Computed values

- HfO2 [Pca2_1, no. 29], La substituting for Hf next to an O vacancy, charge 0, spin 1/2, on the O site with 3 Hf at a mean 2.10 Å, about C1 symmetry, nucleus: O with 4 Hf at 2.12 to 2.24 Å, 2.17 Å from the atom with the most spin: HSE (remark: the electron may be partly the host's own) isotropic ¹⁷O hyperfine coupling a -10.1 MHz, axial ¹⁷O hyperfine coupling b (A∥ = a + 2b) -1.16 MHz, quadrupole coupling eQVzz/h of ¹⁷O -1.46 MHz, field-gradient asymmetry η 0.25, net spin on the atom (in its Voronoi cell) 0.009 electrons, net s spin on the atom (in its PAW sphere) 0.001 electrons
- interstitial Rh in amorphous La2Si2O7, total charge +2, E_F halfway between the band edges, sample mean over cells with the metal at each cell's lowest-energy site: r²SCAN (remark: not checked against measurements; a learned potential made the glass; the glass settled further in some cells) solution energy (against bulk Rh) 2.55 eV, solution energy (against a free Rh atom) -2.86 eV